DFT results

Y$_2$TaPd$_9$ in #123, neutral Pd vacancy (site 4 of 4), 24-atom host supercell, chemical potentials taken from the elemental phases
functional: DFT-PBEsol
ΔE$_f$: 2.3 eV

RhPt$_4$Al$_5$ (101) surface in #83, slab thickness = 5.6 Å
functional: DFT-PBEsol
density of electronic states g(E) within roughly 0.2 eV on either side of the Fermi level: 0.403 states/eV per atom

LaZn5Ga2 in Immm
functional: HSE12s
theoretical band gap: 0.0 eV

Mg$_{15}$Si in #187
functional: HSE03
density of electronic states g(E) within roughly 0.4 eV on either side of the Fermi level: 0.359 states/eV per atom

SrBi$_2$O$_4$ in #12
functional: DD-RSH-CAM
theoretical max. energy gap near E$_F$: 4.480 eV
theoretical energy of the lowest unoccupied state relative to the highest occupied state: 4.480 eV

Ti$_3$Mo$_2$ in #166
functional: hybrid DFT (HSE06)
density of electronic states g(E) within roughly 0.2 eV on either side of the Fermi level: 0.785 states/eV per atom

Y$_3$FeAl$_3$Si$_2$ in #189, Ga incorporated on the Si sublattice, site fraction 1/6
functional: DFT-PBEsol
substitution energy E$_{sub}$: 0.5 eV

LaIr4B4 in P42/n, neutral B vacancy, 36-atom cell, from the pure elements
functional: hybrid DFT (HSE06)
remark: doubtful: it includes the strain energy of another functional's geometry
ΔE$_f$: 1.7 eV